a free-standing (011) film of 5 cation layers cut from polar orthorhombic (Pmn21) HfO2, indexed on a 3.4 × 5.1 × 3.8 Å cell, bare, faces named by its polarization as cut / r²SCAN+rVV10 (remark: not checked against measurements; the film left that phase as it relaxed, and what it became depends on the search) / excess energy per surface area (mean of both faces, relative to the crystal): 1.213 J/m² / energy relative to the bulk monoclinic (P21/c) phase: 438.8 meV per cation / vacuum level at the polarization's positive face minus that at its negative face: 0.00 eV
CHCHCHCHCHO* + O* → CHCHCCHCHO* + OH* step on the (111) surface of Cu / harmonic transition-state theory on r²SCAN+rVV10//rev-vdW-DF2 (remark: the same calculation in rev-vdW-DF2 missed its lab check on barriers) / log10 of the forward rate constant in s⁻¹ (200 °C, per site at unit coverages): 4.9 / log10 of the forward rate constant in s⁻¹ (300 °C, per site at unit coverages): 6.3 / log10 of the forward rate constant in s⁻¹ (400 °C, per site at unit coverages): 7.4 / log10 of the backward rate constant in s⁻¹ (300 °C, per site at unit coverages): 4.4
amorphous InGaZnO4, Ga atom (bonded to 4 O; 2.55 Å from the defect) at an O vacancy holding two H (charge 0; as one H on metal and a hydroxyl; the missing O was bonded to 3 In; nearest metals In at 2.0 Å, In at 2.1 Å, In at 2.3 Å, Zn at 3.0 Å and Zn at 3.2 Å) / HSE06 on r²SCAN geometries (remark: such values missed their lab check; a learned potential made the glass; it may ionize in a larger cell; includes a lasting rearrangement of the glass) / quadrupole coupling C_Q of ⁷¹Ga: 22.4 MHz
a-Si3N4 with 4.3 NH2/nm² and 4.3 NH/nm², reaction N-H* + HfCp(NMe2)3 → N-Hf(C5H5)(NMe2)2* + HNMe2 (HfCp(NMe2)3 = (cyclopentadienyl)tris(dimethylamido)hafnium) at a full inhibitor layer of 1,2,4-triazole (bound by triazole + NH2* → C2H2N3* + NH3; 3.4 per nm²), less one molecule per cell,, 1.16 nm² periodic slab model / ωB97M-V//r²SCAN+rVV10 (remark: not checked against measurements; a lower path may exist; an unconfirmed saddle; its edge-sharing tetrahedra may be unusually reactive; one patch of a glass that a learned potential made; the slab has a lower form) / transition-state energy (relative to the separated reactants): -0.03 eV / activation barrier (from the adsorbed state): 1.28 eV / shift of the transition-state energy by the inhibitor (inhibited less uninhibited surface, each at its best site): 0.51 eV
NiAl in Pm-3m, cubic, P_i, 1 bar P2 atmosphere, in the absence of compound formation / r²SCAN+rVV10 on rescaled r²SCAN geometries (remark: not checked against measurements) / log10 of the solubility in P atoms per host atom (100 °C): -47.7 / log10 of the solubility in P atoms per host atom (400 °C): -28.1 / log10 of the solubility in P atoms per host atom (800 °C): -19.0
OH on Se's site in free-standing monolayer 1T-ZrSe2 / dielectric-dependent range-separated hybrid r²SCAN / most stable charge with Fermi level in mid gap: 1 e / highest stable charge: 1 e / lowest stable charge: -1 e
Pt(CH3)2(CO)2 + SiH4 → PtH(SiH3)(CH3)2(CO)2 (gas phase, oxidative addition) / transition-state theory with Eckart tunneling on PW6B95-D3(BJ)//ωB97X-D3(BJ) (remark: the same calculation in ωB97M-V missed its lab check on rates; may be far slower at low pressure) / log10 of the rate constant in cm³ molecule⁻¹ s⁻¹ (100 °C, high-pressure limit): -26.7 / log10 of the rate constant in cm³ molecule⁻¹ s⁻¹ (200 °C, high-pressure limit): -23.9 / log10 of the rate constant in cm³ molecule⁻¹ s⁻¹ (300 °C, high-pressure limit): -22.0 / log10 of the rate constant in cm³ molecule⁻¹ s⁻¹ (400 °C, high-pressure limit): -20.7
gaseous GaF2I, name: difluoroiodogallium / ωB97M-V//ωB97X-D3(BJ) (remark: not checked against measurements) / adiabatic ionization energy: 10.30 eV / adiabatic electron affinity: 1.95 eV
decomposition of surface-bound CH4 to surface-bound CH3 and H on Rh(111) with 4.0 coadsorbed CH per nm², periodic surface cell of 1.01 square nanometres / r²SCAN+rVV10//rev-vdW-DF2 (remark: the same calculation in rev-vdW-DF2 missed its lab check on clean surfaces' barriers; the slab's lower magnetic state isn't used) / activation barrier from the adsorbed reactant: 0.59 eV / reverse activation barrier from the separately adsorbed products: 0.57 eV / energy of the transition state relative to the gas-phase reactant: 0.37 eV / energy of the transition state less that on the clean surface, both relative to the gas: 0.00 eV
bare W(110), reaction Hf(NEtMe)4 → C12H31HfN4* + H* (by C-H scission; Hf(NEtMe)4 = tetrakis(ethylmethylamido)hafnium) at a full inhibitor layer of butylphosphonic acid (bound by BuPO3H2 → PC4H10O3* + ½ H2; 5.4 per nm²), 1.48 nm² cell, gas at 10 Pa / transition-state theory on rev-vdW-DF2//r²SCAN+rVV10 (remark: not checked against measurements; from a constrained structure, not a true saddle; the final products' energy is unknown; with estimated vibrations) / log10 of the net rate per site in s⁻¹, ignoring competing reactions (150 °C): -95.6 / log10 of the net rate per site in s⁻¹, ignoring competing reactions (250 °C): -78.7 / log10 of the net rate per site in s⁻¹, ignoring competing reactions (350 °C): -67.2
CHClBr⁺ formation from gas-phase CHCl2Br (e⁻ + CHCl2Br → CHClBr⁺ + Cl + 2e⁻) / CCSD(T)//ωB97X-D3(BJ) / thermochemical threshold energy at 0 K: 11.31 eV
free monolayer of h-BN, one impact of a neutral 75 eV Ar atom, incident along the normal, aimed at a point 0.1 Å from the highest B atom, on a line that passes 0.10 Å from B at the top and 1.38 Å from N at the top, slab at 0 K, at the moment of the greatest force on the projectile / r²SCAN (remark: not checked against measurements; one trajectory, not a mean) / potential energy (relative to the slab at rest and the projectile far away): 30.11 eV
non-crystalline SiO2 with 4.1 surface OH groups per square nanometer, reaction [C7H18NO2Si]* + Ru(tmm)(CO)3 → [C7H18NO2Si]Ru(tmm)(CO)2* + CO (Ru(tmm)(CO)3 = tricarbonyl(trimethylenemethane)ruthenium) at a full inhibitor layer of (3-aminopropyl)triethoxysilane (bound by APTES + H* → SiC7H18NO2* + C2H6O; 1.4 per nm²), less one molecule per cell,, 1.45 nm² periodic slab model / optB88-vdW//r²SCAN+rVV10 (remark: not checked against measurements; an unconfirmed saddle; one patch of a glass that a learned potential made; the slab has a lower form) / transition-state energy (relative to the separated reactants): 1.31 eV / activation barrier (from the adsorbed state): 2.29 eV
first intermediate in the aqueous cleavage of the Hf-O bond of Hf(OH)3-OAl(OH)2(H2O) (a cluster model of doped or mixed HfO2) by HF2⁻, 3 further explicit waters, etchant at 1 mol/L, a path on which the metal first binds the new group; at this point: with the bond whole and a new group other than water on the metal / ωB97M-V/SMD//B3LYP-D4 / Hf-O Wiberg bond order (bond to the leaving group): 0.39 / intrinsic atomic orbital charge on the central Hf: 1.79 e / intrinsic atomic orbital charge on the leaving O: -0.86 e / Hf-F Wiberg bond order (new bond): 0.67
isolated neutral Cs–La diatomic system, lowest-lying state found, central collision (b = 0), energy in the centre-of-mass frame / scalar-relativistic MP2 (remark: not checked against measurements) / distance of closest approach (at 3 eV): 2.394 Å / distance of closest approach (at 10 eV): 2.075 Å / distance of closest approach (at 30 eV): 1.748 Å / distance of closest approach (at 100 eV): 1.383 Å / distance of closest approach (at 300 eV): 1.046 Å
aqueous reaction of [Al(OH)3-NH2]⁻, a cluster representing AlN in basic solution, with HF2⁻ to cleave the Al-N bond, plus 3 explicit H2O, etchant conc. 1 M, route beginning with attachment of the incoming group to the metal / DLPNO-CCSD(T)/CBS//B3LYP-D4 plus ωB97M-V/SMD solvation (remark: this method missed its lab check; the change with temperature is unreliable; continuum solvation is poor at so high a charge; the metal has fewer neighbors than in many solids, so may react far more easily than its film; the metal may hold too few waters; ωB97M-V's barriers on metals are below measured ones) / log10 of the Eyring rate per bond in s⁻¹ (80 °C, 1 mol/L of etchant): 10.6
alpha-AlF3 in R-3c, C on F's site, with the pure elements as reservoirs / rev-vdW-DF2 with HSE06 band edges (remark: not checked against measurements) / formation energy with Fermi level in mid gap: 10.90 eV / most stable charge with Fermi level in mid gap: 0.00 e
Sb in place of one Si atom in the top plane of the Si-terminated NiSi2(111) surface / RPBE on rescaled rev-vdW-DF2 geometries (remark: the same calculation in rev-vdW-DF2 missed its lab check on pure metals) / substitution energy (Sb taken from gaseous SbH3 minus 3/2 H2, Si returned to solid Si): -1.34 eV / segregation energy (from the like site 4.6 Å deep, negative if this site is favored): -2.08 eV
gas-phase reaction SbH2Me → SbH + CH4 / CCSD(T)//PBE0-D3(BJ) (remark: not checked against measurements; the products need a change of spin) / activation enthalpy at 298 K (one step): 184.2 kJ/mol
the gas-phase reaction InH2(tBu) → InH2 + tBu / ωB97M-V//PBE0-D3(BJ) (remark: not checked against measurements) / bond dissociation enthalpy at 298 K: 217.6 kJ/mol / Gibbs energy of reaction at 298 K and 1 bar: 169 kJ/mol / Gibbs energy of reaction at 500 K and 1 bar: 135 kJ/mol / Gibbs energy of reaction at 700 K and 1 bar: 103 kJ/mol
reaction C2H4* → 2 CH2* on Si-terminated MnP-type RhSi(011) (axes b < a < c) / rev-vdW-DF2 (remark: this method missed its lab check) / activation barrier from the adsorbed reactant: 1.67 eV / energy of the transition state relative to the gas-phase reactant: 0.63 eV
otherwise hydrogen-terminated Si(110) surface, band of the Si-H stretch of SiH bonded to three Si (2 modes per cell) at the reacting site after the step SiH2Cl2(g) → SiH2Cl* + Cl* (at two bonded surface atoms (bare Ge and bare Ge)), slab model with a cell area of 1.3 nm² / GGA-PBEsol (remark: the product may have lower forms) / harmonic wavenumber (intensity-weighted mean): 2109 cm-1
the C54 TiSi2(001) / 15.4 O atoms per nm² / bcc Mo(110) junction, listed from the bottom up, matched at 4:11 surface cells, strained by up to 2%, each crystal's close-packed rows turned from the last one's by 13°, with a the shortest axis and c the longest / PBEsol + Landauer transport (remark: the same calculation in r2SCAN missed its lab check on sharp joins of pure metals; an idealized interface; a lower structure may exist) / specific resistance: 6.98 fΩ m² / mean electron reflection probability (incident from the lower TiSi2): 77.4 % / mean electron reflection probability (incident from the upper Mo): 89.9 % / Landauer conductance per area: 0.1199 ×10¹⁵ S/m²
Σ83 (735)[11-2] symmetric tilt grain boundary in fluorite CoSi2 / r²SCAN (remark: not checked against measurements; may depend on the cell's size) / grain boundary energy: 1.216 J/m² / excess volume per area: 0.11 Å